Within r2SCAN+U, SrAg$_{2}$NiF$_{6}$ (P2$_{1}$/c, no. 14) is found to have an Ag 4d electron count per atom (filled states) of 10, a mean energy of the filled silver 4d states measured from the valence band edge of -0.77 eV, a Ni 3d electron count per atom (filled states) of 8.1, a mean energy of the filled nickel 3d states measured from the valence band edge of -2.16 eV, a F 2p electron count per atom (filled states) of 5.7 and a mean energy of the filled fluorine 2p states measured from the valence band edge of -3.53 eV.
ScPS$_{4}$ (scandium thiophosphate) (P$\bar{1}$, no. 2) was studied in r2SCAN+rVV10, where its Sc 3d electron count per atom (filled states) equals 1.6, its P 3p electron count per atom (filled states) equals 2.8, its S 3p electron count per atom (filled states) equals 4.6 and its mean energy of the filled sulfur 3p states measured from the valence band edge equals -2.39 eV.
VRh4Zn2Ga (P4/mmm) was studied in DFT (r2SCAN), where its V 3d electron count per atom (filled states) equals 3.7, its band center ε_3d − E$_{F}$ of occupied V states equals -2.98 eV, its Rh 4d electron count per atom (filled states) equals 8.5, its band center ε_4d − E$_{F}$ of occupied Rh states equals -3.10 eV, its Zn 3d electron count per atom (filled states) equals 10 and its band center ε_3d − E$_{F}$ of occupied Zn states equals -7.53 eV.
NiIr$_{2}$ (C2/m, no. 12) was studied in DFT (r2SCAN), where its Ni 3d electron count per atom (filled states) equals 8.8, its band center ε_3d − E$_{F}$ of occupied Ni states equals -2.04 eV, its Ir 5d electron count per atom (filled states) equals 7.9 and its band center ε_5d − E$_{F}$ of occupied Ir states equals -4.04 eV.
LuBi$_{2}$O$_{4}$Br (P4/mmm, no. 123) was studied in DFT (r2SCAN), where its Lu 5d electron count per atom (filled states) equals 1.1, its mean energy of the filled lutetium 5d states measured from the valence band edge equals -3.20 eV, its Lu 4f electron count per atom (filled states) equals 14, its mean energy of the filled lutetium 4f states measured from the valence band edge equals -2.26 eV, its Bi 6s electron count per atom (filled states) equals 1.7 and its mean energy of the filled bismuth 6s states measured from the valence band edge equals -8.33 eV.
Within DFT (r2SCAN), La$_{2}$SeF$_{4}$ (P4$_{2}$/mnm, no. 136) is found to have a La 5d electron count per atom (filled states) of 1.1, a mean energy of the filled lanthanum 5d states measured from the valence band edge of -3.56 eV, a La 4f electron count per atom (filled states) of 0.2, a mean energy of the filled lanthanum 4f states measured from the valence band edge of -2.75 eV, a Se 4p electron count per atom (filled states) of 4.6 and a mean energy of the filled selenium 4p states measured from the valence band edge of -0.87 eV.
Ca2La2Ir (P4/mmm) was studied in DFT (r2SCAN), where its La 5d electron count per atom (filled states) equals 2.3, its band center ε_5d − E$_{F}$ of occupied La states equals -1.73 eV, its La 4f electron count per atom (filled states) equals 0.2, its band center ε_4f − E$_{F}$ of occupied La states equals -2.04 eV, its Ir 5d electron count per atom (filled states) equals 8.1 and its band center ε_5d − E$_{F}$ of occupied Ir states equals -2.86 eV.
Within r2SCAN+rVV10, Tl$_{2}$AgNp$_{3}$S$_{8}$ (Cm, no. 8) is found to have a Np 5f electron count per atom (filled states) of 3.9, a mean energy of the filled neptunium 5f states measured from the valence band edge of -0.90 eV, a S 3p electron count per atom (filled states) of 4.5 and a mean energy of the filled sulfur 3p states measured from the valence band edge of -2.29 eV.
ScAgAl2 (P4/mmm) was studied in DFT (r2SCAN), where its Sc 3d electron count per atom (filled states) equals 2.1, its band center ε_3d − E$_{F}$ of occupied Sc states equals -1.67 eV, its Ag 4d electron count per atom (filled states) equals 9.7, its band center ε_4d − E$_{F}$ of occupied Ag states equals -5.42 eV, its Al 3p electron count per atom (filled states) equals 2.4 and its band center ε_3p − E$_{F}$ of occupied Al states equals -2.98 eV.
NiPtSbO6 (P42nm) was studied in r2SCAN+U, where its Sb 5p electron count per atom (filled states) equals 1.0, its band center ε_5p − E$_{F}$ of occupied Sb states equals -5.57 eV, its O 2p electron count per atom (filled states) equals 5.0 and its band center ε_2p − E$_{F}$ of occupied O states equals -3.61 eV.
Within r2SCAN+rVV10, RbCdBrCl2 (P4/mmm) is found to have a Rb 4p electron count per atom (filled states) of 6.0, a mean energy of the filled rubidium 4p states measured from the valence band edge of -9.17 eV, a Cd 4d electron count per atom (filled states) of 10, a mean energy of the filled cadmium 4d states measured from the valence band edge of -7.05 eV, a Br 4p electron count per atom (filled states) of 5.7 and a mean energy of the filled bromine 4p states measured from the valence band edge of -1.18 eV.
Ga₃TcMg₂ (R-3m) was studied in DFT (r2SCAN), where its Tc 4d electron count per atom (filled states) equals 6.5, its band center ε_4d − E$_{F}$ of occupied Tc states equals -2.19 eV, its Ga 4s electron count per atom (filled states) equals 1.2, its band center ε_4s − E$_{F}$ of occupied Ga states equals -6.97 eV, its Ga 4p electron count per atom (filled states) equals 2.6 and its band center ε_4p − E$_{F}$ of occupied Ga states equals -3.90 eV.